First-principles data

[HSE] c-silicon, substitutional vanadium dopant, most stable configuration of each charge state: isotropic principal value of the elastic dipole (positive if it expands the crystal) (charge -1, Fermi level at the valence band top) = 4.2 eV
[DD-r2SCAN] zinc-blende SiGe, N_Si center, ordered alloy, ground-state structure in each charge state (remark: not checked against measurements): isotropic principal value of the elastic dipole (positive if it expands the crystal) (charge +1, Fermi level at the valence band top) = -11.2 eV
[GGA-PBEsol] rock-salt tantalum carbide, Ge_Ta center (remark: not checked against measurements): isotropic principal value of the elastic dipole (positive if it expands the crystal) = 0.6 eV
[GGA-PBEsol] fcc iridium (space group #225), Au_Ir center (remark: this method missed its lab check): isotropic principal value of the elastic dipole (positive if it expands the crystal) = 6.5 eV
[GGA-PBEsol] β-nickel monoaluminide, Ga_Al center (remark: not checked against measurements): isotropic principal value of the elastic dipole (positive if it expands the crystal) = 0.2 eV
[RPBE] Rh (rhodium) (space group #225), V_Rh-Ru_Rh associate, most stable configuration on the diffusion path (remark: a rival form or path lies close; the same calculation in PBEsol missed its lab check): isotropic principal value of the elastic dipole (positive if it expands the crystal) = -7.8 eV
[RPBE] fcc cobalt, V_Co center (remark: this method missed its lab check): isotropic principal value of the elastic dipole (positive if it expands the crystal) = -4.0 eV
[GGA-PBEsol] B2 ruthenium aluminide, Re_Ru center (remark: not checked against measurements): isotropic principal value of the elastic dipole (positive if it expands the crystal) = 2.4 eV
[DD-r2SCAN] C (carbon) (space group #227), Zn_C center, most stable configuration of each charge state: isotropic principal value of the elastic dipole (positive if it expands the crystal) (charge -2, Fermi level at the valence band top) = 31.0 eV
[HSE] MgO (space group Fm-3m), interstitial F, in the lowest form on its migration path (remark: not checked against measurements): isotropic principal value of the elastic dipole (positive if it expands the crystal) (charge -1, Fermi level at the valence band top) = 20.2 eV
[RPBE] CaF2-type nickel disilicide, Sn_Ni center (remark: not checked against measurements): isotropic principal value of the elastic dipole (positive if it expands the crystal) = 24.2 eV
[RPBE] bcc molybdenum, Fe_Mo center (remark: the same calculation in PBEsol missed its lab check): isotropic principal value of the elastic dipole (positive if it expands the crystal) = -4.8 eV
[HSE] diamond-cubic germanium, Crᵢ center, most stable configuration on the diffusion path (remark: the same calculation in r2SCAN missed its lab check): isotropic principal value of the elastic dipole (positive if it expands the crystal) (charge +1, Fermi level at the valence band top) = 6.1 eV
[HSE] cuprite (cuprous oxide), N_O center, most stable configuration of each charge state (remark: not checked against measurements): isotropic principal value of the elastic dipole (positive if it expands the crystal) (charge -1, Fermi level at the valence band top) = -1.9 eV
[RPBE] Au (gold) (space group #225), In_Au center (remark: the same calculation in PBEsol missed its lab check): isotropic principal value of the elastic dipole (positive if it expands the crystal) = 2.8 eV
[DD-r2SCAN] zinc-blende aluminum arsenide, Hᵢ-Si_Al associate, most stable configuration of each charge state (remark: not checked against measurements): isotropic principal value of the elastic dipole (positive if it expands the crystal) (charge 0) = -0.9 eV
[HSE] 3C-SiC (space group F-43m), interstitial B, in the lowest form on its migration path (remark: not checked against measurements): isotropic principal value of the elastic dipole (positive if it expands the crystal) (charge +3, Fermi level at the valence band top) = 1.9 eV
[GGA-PBEsol] Ni (nickel) (space group #225), Mo_Ni center (remark: the same calculation in RPBE missed its lab check): isotropic principal value of the elastic dipole (positive if it expands the crystal) = 6.1 eV
[RPBE] rock-salt zirconium nitride, Fᵢ center, most stable configuration on the diffusion path (remark: not checked against measurements): isotropic principal value of the elastic dipole (positive if it expands the crystal) = 18.1 eV
[GGA-PBEsol] osbornite (titanium nitride), Mn_Ti center (remark: not checked against measurements): isotropic principal value of the elastic dipole (positive if it expands the crystal) = -0.6 eV
[RPBE] Nb (niobium) (space group #229), V_Nb center, most stable configuration on the diffusion path (remark: the same calculation in PBEsol missed its lab check): isotropic principal value of the elastic dipole (positive if it expands the crystal) = -7.9 eV
[RPBE] FeSi-type cobalt monosilicide, Mo_Co center (remark: not checked against measurements): isotropic principal value of the elastic dipole (positive if it expands the crystal) = 13.4 eV
[RPBE] Cu (space group Fm-3m), Ni on Cu's site next to a vacancy of Cu, in the lowest form on its migration path (remark: a rival form or path lies close; the same calculation in PBEsol missed its lab check): isotropic principal value of the elastic dipole (positive if it expands the crystal) = -4.2 eV
[r²SCAN] W (space group Im-3m), vacancy of W (remark: the same calculation in PBEsol missed its lab check): isotropic principal value of the elastic dipole (positive if it expands the crystal) = -11.5 eV